DFT results

| formula | symmetry | system | functional | remark | axial ¹⁸¹Ta hyperfine coupling b (A∥ = a + 2b) [MHz] |
|---|---|---|---|---|---|
| HfO2 | Pca21 | Ta on Hf's site next to interstitial H, charge -1, spin 1/2, about C1 symmetry, nucleus: Ta with 1 H at 1.82 Å and 7 O at 2.02 to 2.73 Å, part of the defect and with the most spin | r2SCAN on HSE06 geometries | transition-metal guests' couplings missed their lab check; the electron may be partly the host's own; the orbital term is left out, and may be large; the isotropic part lacks core polarization; in a test radical the isotropic part was over 25% off the all-electron value | 42.4 |